Calculated properties

When MgZn₄S₃Se₂ in I-4m2, No. 119 is calculated with PET-MAD-S 1.6 (machine-learned potential), the C44 is 36.57 GPa, the polycrystalline Poisson's ratio ν (Hill average) is 0.312, the longitudinal wave velocity of the polycrystalline aggregate is 4.968 km/s, the aggregate shear-wave velocity V_S is 2.597 km/s and the θ_D^el is 311.5 K.
When MnAg₃Se₄ in I-42m, No. 121 (spins alternating (110) planes) is calculated with DFT-PBEsol, the mass density is 6.070 g/cc and the nearest-neighbor distance averaged over all atoms is 2.377 angstrom.
We ran MACE-MPA-0 (machine-learned potential) on MgAl2GeO6 in R3 and found that its atomic volume is 9 Å³ per atom.
When BaLa₂Cu in R-3m, No. 166 is calculated with DFT-PBEsol, the θ_D^el is 95.83 K.